Formula	Space group	System	Theory	Result
Ac2SH4	R-3m, No. 166	neutral sulfur vacancy, 49-atom simulation cell	GGA-PBEsol	computed widest gap near the Fermi level 1.457 eV; computed gap between filled and empty levels 0.726 eV
SnSb2Te4	R-3m, No. 166	lutetium replacing antimony, substituted fraction x = 1/8	r2SCAN+rVV10	substitution energy -3.39 eV
Au4Cu(101)	I4/mmm, No. 139	slab thickness = 11.3 Å	r2SCAN+SOC	work function 5.00 eV
Li2PtF6(100)	P4_2/mnm, No. 136	slab thickness = 7.0 Å	GGA-PBEsol	computed band gap 0.00 eV